DFT results

Q: What does HSE06 ΔSCF on r2SCAN+rVV10 geometries give for a surface In atom (bonded to 2 P, and to F and Cl of the adsorbate; 0.7 Å below the adsorbate-free surface's top heavy atom) beside reacted ClF3 (split into Cl (on In and P), 2 × F (on In) and F (on P)) on bare InP(110) (coverage 0.68 per nm²) (remark: its lab check passed, but had no case like this; other products may be lower)?
A: The In 3d5/2 binding energy shift relative to the substrate peak is 0.72 eV.

Task: estimate the PBEsol ΔSCF on r2SCAN+rVV10 geometries result for an In atom (bonded to 3 Cu of the surface) of reacted InI3 (split into In (on Cu) and 3 × I (on Cu)) on clean Cu(111) (at a coverage of 1.14/nm²) (remark: not checked against measurements; other products may be lower).
Answer: In 3d5/2 BE shift from In with 3 bonded I neighbors in InI$_3$ vapor (WF of the adsorbate-free surface added) -3.23 eV

Q: What does PBEsol ΔSCF on r2SCAN+rVV10 geometries give for a surface In atom (bonded to 3 As, and to Br of the adsorbate; 0.3 Å below the adsorbate-free surface's top heavy atom) beside reacted HBr (split into Br (on In) and H (on As)) on clean In$_{0.5}$Ga$_{0.5}$As(110) slab (at a coverage of 0.69/nm²) (remark: its lab check passed, but had no case like this; the alloy is an ordered stand-in; other products may be lower)?
A: The In 3d5/2 binding energy shift relative to the substrate peak is -0.16 eV.

Task: estimate the PBEsol ΔSCF on r2SCAN+rVV10 geometries result for a surface In atom (bonded to 5 O, and to N of the adsorbate; 1.1 Å below the adsorbate-free surface's top heavy atom; one of 2 alike) beside the adsorbed product of the step O-H* + Sn(NMe2)4 → O-Sn(NMe2)3* + HNMe2 on hydroxyl-terminated bixbyite In$_2$O$_3$(111) with 3.4 bridging OH groups per square nanometer (at a coverage of 0.56/nm²) (remark: its lab check passed, but had no case like this; the product may have lower forms).
Answer: In 3d5/2 binding energy shift relative to the substrate peak -0.09 eV

Task: estimate the r2SCAN ΔSCF on r2SCAN+rVV10 geometries result for an In atom (in Cl2In; bonded to 2 Cl, and to Ta of the surface) of reacted InCl3 (split into Cl2In (on Ta) and Cl (on Ta)) on bare cubic TaN(100), distorted (coverage 0.65 per nm²) (remark: not checked against measurements; the thin slab distorts; the surface is metastable, as it has a lower form; the slab is probably too thin, so it may be 0.4 eV off; other products may be lower).
Answer: In 3d5/2 BE shift from In with 3 bonded Cl neighbors in InCl$_3$ vapor (WF of the adsorbate-free surface added) -5.72 eV, In 3d5/2 binding-energy shift excluding final-state relaxation, with the pre-adsorption surface work function added (reference: In bonded to 3 Cl in gas-phase InCl$_3$) -2.38 eV and final-state (FS) term of the In 3d5/2 CLS (ref. In bound to 3 Cl in InCl$_3$ gas, adsorbate-free surface WF added) -3.34 eV

Task: estimate the r2SCAN ΔSCF on r2SCAN+rVV10 geometries result for a surface In atom (bonded to 3 As, and to N of the adsorbate; 0.2 Å below the adsorbate-free surface's top heavy atom) beside the adsorbed product of the step Hf(NMe2)4 → Hf(NMe2)3* + NMe2* on clean InAs(110) slab (at a coverage of 0.64/nm²) (remark: its lab check passed, but had no case like this; the product may have lower forms).
Answer: In 3d5/2 binding energy shift relative to the substrate peak -0.36 eV, initial-state In 3d5/2 chemical shift referenced to the substrate signal -0.60 eV and final-state term of ΔE$_B$(In 3d5/2) relative to the substrate peak 0.24 eV

Task: estimate the PBEsol ΔSCF on r2SCAN+rVV10 geometries result for an In atom (in C6H15InN; bonded to 2 C, and to 2 O of the surface) of the adsorbed product of the step O-H* + InMe2(dmp) → O-InMe(dmp)* + CH4 (dmp = 3-dimethylaminopropyl) on hydroxyl-terminated wurtzite ZnO(0001) with bridging OH at a surface density of 5.6 nm⁻² (at a coverage of 0.92/nm²) (remark: not checked against measurements; the slab has an unscreened polarization field; the product may have lower forms).
Answer: core-level In 3d5/2 binding-energy shift (relative to In bonded to 3 C and N in gaseous InMe2(dmp)) -1.81 eV